DFT results

GaAlBNAs2 [Cm] / HSE (remark: doubtful: the cell and its end members may not have kept one structure) / ΔH_mix relative to GaB2NAs2 (P3m1) and GaAl2NAs2 (P3m1) 93.55 meV atom⁻¹
Ga2AlB3N2As4 [Cm] / HSE / ΔH_mix relative to GaB2NAs2 (P3m1) and GaAl2NAs2 (P3m1) 106.8 meV atom⁻¹